## Zr₃CoPd₂Ge₃ (Amm2, No. 38), at the lattice parameters of Ti₃CoPd₂Ge₃
DFT-PBEsol results
electronic density of states near the Fermi level (within about 0.2 eV): 0.652 states/eV per atom

## RuNi₂Ga (P4/mmm, No. 123), at the lattice parameters of FeNi₂Ga
DFT (LDA) results
electronic density of states near the Fermi level (within about 0.2 eV): 1.232 states/eV per atom
mean Fermi speed: 2.696 10⁵ m/s

## Zn2Pd6B (Fm-3m), on the lattice of Mg2Pd6B
rVV10 results
electronic density of states near the Fermi level (within about 0.2 eV): 0.504 states/eV per atom

## ordered InAs₀.₂Sb₀.₈ (R3m, No. 160), under biaxial strain of +1.5% in the (0001) plane
DFT-PBEsol results
electronic density of states near the Fermi level (within about 0.2 eV): 0.060 states/eV per atom
energy relative to the unstrained structure: 4.113 meV atom⁻¹
mean in-plane stress (negative in compression): 1.292 GPa